## Hf₃ZrSi₄Se₄ (space group I4mm)
DFT-PBE results
remark: doubtful: it includes the strain energy of another functional's geometry
E_form: -1.05 eV atom⁻¹

## 4H-ZnSe
PET-OMat-S (machine-learned potential) results
E_form: -0.71 eV atom⁻¹
measured: ZnSe (F-43m): formation enthalpy = -159.1 kJ/mol, or -0.8245 eV/atom (298 K)

## orthorhombic tridymite (SiO₂) (space group C222₁)
TPSS results
remark: doubtful: it includes the strain energy of another functional's geometry
E_form: -2.89 eV atom⁻¹
measured: SiO2 (alpha quartz, P3121): formation enthalpy = -910.94 kJ/mol, or -3.1471 eV/atom

## Na₂PtH₄ (space group I4/mmm)
SevenNet-0 (machine-learned potential) results
E_form: -0.40 eV atom⁻¹